Computed values

Crystal; Space group; System; Functional; Specific surface energy [J/m2]
Bi2TeS2; R-3m; (0001) surface; r2SCAN+rVV10; 0.14